Computed values

the reaction NH3* → NH2* + H* on Ru(0001) precovered with 1.9 (MeCp) per nm², 1.59 nm² cell
functional: harmonic transition-state theory on optB88-vdW//rev-vdW-DF2
remark: the same calculation in rev-vdW-DF2 missed its lab check on clean surfaces' barriers
log₁₀ of the forward rate constant kf (s⁻¹) at 200 °C: 3.4
log₁₀ of the forward rate constant kf (s⁻¹) at 300 °C: 5.1
log₁₀ of the forward rate constant kf (s⁻¹) at 400 °C: 6.2
log10 of the reverse rate coefficient in s⁻¹ per surface site at 300 °C, for unit coverages of the reacting species: 2.2

bond scission of adsorbed NH₂NH that gives NH₂N* and H* on rhodium (100)
functional: harmonic transition-state theory on rev-vdW-DF2
remark: this method missed its lab check on barriers
log₁₀ of the forward rate constant kf (s⁻¹) at 200 °C: 5.0
log₁₀ of the forward rate constant kf (s⁻¹) at 300 °C: 6.6
log₁₀ of the forward rate constant kf (s⁻¹) at 400 °C: 7.8
log10 of the reverse rate coefficient in s⁻¹ per surface site at 300 °C, for unit coverages of the reacting species: 3.4

reaction Ir(C2H4)2(acac)* → Ir(CH3C(O)CC(CH3)O)(C2H4)2* + H* on Ir(111) precovered with 7.4 Si per nm², 1.61 nm² cell, acac: acetylacetonate
functional: harmonic transition-state theory on RPBE//rev-vdW-DF2
remark: may be too fast, as any rise to the separated fragments isn't counted
log₁₀ of the forward rate constant kf (s⁻¹) at 200 °C: -0.2
log₁₀ of the forward rate constant kf (s⁻¹) at 300 °C: 2.0
log₁₀ of the forward rate constant kf (s⁻¹) at 400 °C: 3.6
log10 of the reaction probability per incident gas molecule at 300 °C: -7.7

dissociation of adsorbed CH₃OH to adsorbed CH₃ and OH on the Mo(110) surface with (CH₃)₃CN preadsorbed at a coverage of 2.9 nm⁻², 1.75 nm² cell
functional: harmonic transition-state theory on r2SCAN+rVV10//rev-vdW-DF2
remark: the same calculation in rev-vdW-DF2 missed its lab check on clean surfaces' barriers; a structure isn't fully relaxed; a lower path, on which other bonds change too, may exist
log₁₀ of the forward rate constant kf (s⁻¹) at 200 °C: 3.0
log₁₀ of the forward rate constant kf (s⁻¹) at 300 °C: 4.9
log₁₀ of the forward rate constant kf (s⁻¹) at 400 °C: 6.3
log10 of the reverse rate coefficient in s⁻¹ per surface site at 300 °C, for unit coverages of the reacting species: -15.7
common logarithm of the reaction probability per surface collision from the gas phase at 300 °C, layer blocking not included: -7.0

step in which adsorbed Pt(CH₃)₂(CO)₂ and adsorbed O react to give adsorbed Pt(CH₂)(CH₃)(CO)₂ and adsorbed OH on Pt(111)
functional: harmonic transition-state theory on rev-vdW-DF2
remark: this method missed its lab check on barriers
200 °C forward rate constant per site at unit coverages, log10(k/s⁻¹): -1.3
300 °C forward rate constant per site at unit coverages, log10(k/s⁻¹): 1.2
400 °C forward rate constant per site at unit coverages, log10(k/s⁻¹): 2.9

Hf(NH₂)F₃(a) → Hf(NH)F₃(a) + H(a) on HfN(100)-Hf/N
functional: harmonic transition-state theory on r2SCAN+rVV10//rev-vdW-DF2
remark: the same calculation in rev-vdW-DF2 missed its lab check on barriers; the barrier may be too low, as DFT didn't follow the whole path
log₁₀ of the forward rate constant kf (s⁻¹) at 200 °C: 5.0
log₁₀ of the forward rate constant kf (s⁻¹) at 300 °C: 6.5
log₁₀ of the forward rate constant kf (s⁻¹) at 400 °C: 7.5
log10 of the reverse rate coefficient in s⁻¹ per surface site at 300 °C, for unit coverages of the reacting species: -0.6

AlH₃Cl* → AlH₂Cl* + H* on the Al-terminated NiAl(100) surface
functional: harmonic transition-state theory on RPBE//rev-vdW-DF2
log₁₀ of the forward rate constant kf (s⁻¹) at 200 °C: 8.2
log₁₀ of the forward rate constant kf (s⁻¹) at 300 °C: 9.0
log₁₀ of the forward rate constant kf (s⁻¹) at 400 °C: 9.6
log10 of the reverse rate coefficient in s⁻¹ per surface site at 300 °C, for unit coverages of the reacting species: 8.1